First-principles data

Q: What does r2SCAN give for Sr₂Pt₆SiAs [R-3m]?
A: The shortest Pt–Si bond length is 2.40 Å, the shortest Pt–As bond length is 2.44 Å and the shortest Sr–Pt bond length is 3.18 Å.

Task: estimate the r2SCAN result for BiPd₂F₁₁ [I4/mcm].
Answer: average Bader volume of Bi 16.0 Å³, average Bader volume of Pd 10.5 Å³ and average Bader volume of F 13.7 Å³

Q: What does r2SCAN give for Ca₂Al(SO₄)₂ClF₂·4H₂O [I4/m]?
A: The number of 3p electrons per chlorine atom in filled states is 5.8, the normalized first moment of the occupied Cl 3p projected density of states about the VBM is -0.36 eV, the number of 2p electrons per oxygen atom in filled states is 5.0, the normalized first moment of the occupied O 2p projected density of states about the VBM is -3.25 eV, the number of 2p electrons per fluorine atom in filled states is 5.7 and the normalized first moment of the occupied F 2p projected density of states about the VBM is -3.36 eV.

Task: estimate the r2SCAN result for Ti₄Mn₅Al [P4/mmm].
Answer: CIE L* 73, CIELAB a* 2, CIE b* -1 and CIELAB chroma C* 3

Q: What does r2SCAN give for NiRh2Te2 [Ibam]?
A: The average Bader volume of Ni is 11.7 Å³, the average Bader volume of Rh is 16.9 Å³ and the average Bader volume of Te is 20.7 Å³.

Q: What does r2SCAN give for ZnGa8Al5 [I-4]?
A: The principal component of the electric field gradient at the zinc site is -4.53 ×10²¹ V/m², the Zn-site field-gradient asymmetry parameter is 0.00, the magnitude of the Zn quadrupole coupling constant is 13.4 MHz and the highest Zn NQR frequency is 4.01 MHz.

Q: What does r2SCAN give for La3Ag2Au [Cmmm]?
A: The reflectivity (450 nm) is 47 %, the reflectivity (550 nm) is 59 %, the reflectivity (633 nm) is 53 % and the reflectivity (650 nm) is 53 %.

Q: What does r2SCAN give for Ac₅Zr₂O₁₂ [C2/m]?
A: The calculated band gap Eg is 0.00 eV.

Q: What does r2SCAN give for Sr₂LaAl₉ [R-3m]?
A: The incompressibility is 62 GPa.

Task: estimate the r2SCAN result for Er₂Mg₂Ru [I4/mmm].
Answer: absorption cross section per unit volume of a small sphere in water from 400 to 700 nm 18 μm²/μm³ and absorption cross section per unit volume of a small sphere in water from 700 to 1350 nm 5.0 μm²/μm³

Task: estimate the r2SCAN+rVV10 result for Tl2PrYSe4 [P2/m].
Answer: average volume per atom 29.7 A^3/atom

Task: estimate the r2SCAN+rVV10 result for WTe4Cl [P-1].
Answer: distance to the convex hull 21 meV/atom, crystal binding energy relative to isolated atoms 3.54 eV per atom, D_calc 6.87 g/cm3 and SOC-corrected formation energy -0.235 eV per atom

Q: What does r2SCAN give for Y₄Ni₄In [C2/m]?
A: The number of 5p electrons per indium atom in filled states is 2.5 and the indium 5p band centre (filled states only, Fermi level at zero) is -2.44 eV.

Q: What does r2SCAN give for Ta₃Au₂ [I4/mmm]?
A: The average volume per atom is 17.6 A^3/atom.

Task: estimate the r2SCAN+rVV10 result for FrCuUS₃ [Cmcm].
Answer: shortest Cu–S bond length 2.29 Å, shortest U–S bond length 2.70 Å and shortest Fr–S bond length 3.56 Å

Task: estimate the r2SCAN result for SrPt₃Ge [I4mm].
Answer: elastic shear modulus 46.2 GPa, Young's modulus 124 GPa, Poisson's coefficient ν 0.35, D_calc 12.8 g/cm3, bulk modulus of elasticity 133 GPa and universal anisotropy index A^U 0.08

Q: What does r2SCAN give for Ba3BiSc2O9 [P-3m1]?
A: The magnitude of the Sc quadrupole coupling constant is 0.414 MHz and the highest Sc NQR frequency is 0.089 MHz.

Q: What does r2SCAN give for ScNiRhGa [F-43m]?
A: The absorption cross section per unit volume of a small sphere in water from 400 to 700 nm is 16 μm²/μm³ and the absorption cross section per unit volume of a small sphere in water from 700 to 1350 nm is 6.8 μm²/μm³.

Q: What does r2SCAN give for TaW [Cmmm]?
A: The (ρλ)_max (worst transport axis) is 6.66 ×10⁻¹⁶ Ω m².

Task: estimate the r2SCAN result for Ag₃TaS₄ [Pmn2₁].
Answer: mean Bader charge on silver atoms 0.48 e, mean Bader charge on tantalum atoms 2.07 e and mean Bader charge on sulfur atoms -0.88 e

Task: estimate the r2SCAN result for Li₄EuN₂ [I4₁/amd].
Answer: magnitude of the N quadrupole coupling constant 0.366 MHz and highest N NQR frequency 0.329 MHz

Task: estimate the r2SCAN result for SrPd6Ge4 [P-6m2].
Answer: reflectivity (450 nm) 50 %, reflectivity (550 nm) 51 %, reflectivity (633 nm) 48 % and reflectivity (650 nm) 49 %

Q: What does r2SCAN give for V6WGe [Amm2]?
A: The ε1 at 633 nm is 1.2 and the imaginary part of the dielectric constant at a wavelength of 633 nm is 24.

Q: What does r2SCAN+U+rVV10 give for RbAgMoBr6 [C2/c]?
A: The number of 4p electrons per rubidium atom in filled states is 6.0, the normalized first moment of the occupied Rb 4p projected density of states about the VBM is -9.69 eV, the number of 4d electrons per silver atom in filled states is 9.6, the normalized first moment of the occupied Ag 4d projected density of states about the VBM is -3.17 eV, the number of 4d electrons per molybdenum atom in filled states is 4.6 and the normalized first moment of the occupied Mo 4d projected density of states about the VBM is -2.60 eV.

Q: What does r2SCAN give for YSc2MgGa4 [R-3m]?
A: The number of 4d electrons per yttrium atom in filled states is 2.3, the yttrium 4d band centre (filled states only, Fermi level at zero) is -2.39 eV, the number of 3d electrons per scandium atom in filled states is 1.9, the scandium 3d band centre (filled states only, Fermi level at zero) is -2.01 eV, the number of 4s electrons per gallium atom in filled states is 1.3 and the gallium 4s band centre (filled states only, Fermi level at zero) is -6.49 eV.

Task: estimate the r2SCAN result for FeCo7 [Fmmm].
Answer: incompressibility 207 GPa

Task: estimate the r2SCAN+rVV10 result for Bi₄Te₅S [Cm].
Answer: mean Bader charge on bismuth atoms 0.86 e, mean Bader charge on tellurium atoms -0.52 e and mean Bader charge on sulfur atoms -0.84 e

Q: What does r2SCAN+rVV10 give for C₉H₁₀N₄O₂S [P-1]?
A: The electron effective mass mn* (density of states) is 6.8 m_0, the conduction-band effective DOS at 300 K is 4.5e+20 per cm³, the ΔE to next CB is 0.18 eV, the effective mass of holes is 3.7 m_0, the density of states effective mass of holes is 5.5 m_0 and the Nv at 300 K is 3.2e+20 per cm³.

Q: What does r2SCAN+rVV10 give for Rb₂Tl₂Te₂Se [C2/m]?
A: The calculated E_gap with SO coupling is 0.00 eV.

Task: estimate the r2SCAN result for Sr2Pt7In12 [P-6].
Answer: (ρλ)_max (worst transport axis) 37.5 ×10⁻¹⁶ Ω m²

Q: What does r2SCAN+U give for SrYCr₂O₈ [F222]?
A: The net spin moment is 0.08 μ_B/atom.

Q: What does r2SCAN give for Er(SeO₃)F [P2₁/c]?
A: The energy separation between the two highest valence bands is 0.00 eV.